{"formula": "Al(CH3CH(CH2)CH3)(N(CH3)2) adsorbed on Al-terminated Al3Ti(110)", "xc": "RPBE//rev-vdW-DF2", "remark": "the same calculation in rev-vdW-DF2 missed its lab check", "formation energy (against Al(s), CH4(g), NH3(g) and H2(g)) [eV]": 4.44}
{"formula": "O-site F dopant in amorphous InGaZnO (In/Ga/Zn = 3/1/2)", "case": "O site with d(O–Ga) = 1.80 Å and d(O–In) = 2.07, 2.24 Å in the defect-free cell, ε_F at CBM, μ = ½E(F₂) and ½E(O₂)", "xc": "r²SCAN", "remark": "a learned potential made the glass; not checked against measurements; one site in one model; in a larger cell the conduction band may take its electrons; the ion has left its site, so it's more like an interstitial near a neutral vacancy", "formation energy (charge -1) [eV]": 0.36}
{"formula": "CH2CHCHCH adsorbed on Ru(10-15)", "xc": "r2SCAN+rVV10//rev-vdW-DF2", "remark": "the same calculation in rev-vdW-DF2 missed its lab check", "formation energy (against CH4(g) and H2(g)) [eV]": 2.73}
{"formula": "Al(N(CH3)2)(Me-amd) adsorbed on Al/Rh-terminated RhAl(110)", "case": "Me-amd: N,N'-dimethylacetamidinate", "xc": "r2SCAN+rVV10//rev-vdW-DF2", "remark": "the same calculation in rev-vdW-DF2 missed its lab check", "formation energy (against Al(s), CH4(g), NH3(g) and H2(g)) [eV]": 3.16}
{"formula": "fluorine substituting for oxygen in amorphous InGaZnO₄", "case": "O site originally coordinated by Ga (1.89 Å), Zn (2.02 Å) and In (2.18 Å), E_F at the CBM, referenced to ½F₂ and ½O₂", "xc": "HSE06", "remark": "a learned potential made the glass; not checked against measurements; one site in one model", "formation energy (charge +1) [eV]": -0.97, "formation energy (charge -1) [eV]": 1.63}
{"formula": "surface-bound Ir(c-CH₂CHCHCHCHCH) on Ir (111)", "xc": "RPBE//rev-vdW-DF2", "remark": "the same calculation in rev-vdW-DF2 missed its lab check", "formation energy (against Ir(s), CH4(g) and H2(g)) [eV]": 7.29}
{"formula": "O-site Cl dopant in amorphous InGaZnO (In/Ga/Zn = 4/1/1)", "case": "site-averaged, E_F at the CBM, relative to ½Cl₂ and ½O₂", "xc": "DD-PBE0", "remark": "a learned potential made the glass; not checked against measurements; some sites trap no further electrons", "formation energy (charge +1) [eV]": 2.03}
{"formula": "adsorbed BOC(CF₃)(CHC(CF₃)(O)) on Rh(211)", "xc": "RPBE//rev-vdW-DF2", "remark": "the same calculation in rev-vdW-DF2 missed its lab check", "formation energy (against BH3(g), H2O(g), CH4(g), HF(g) and H2(g)) [eV]": 9.19}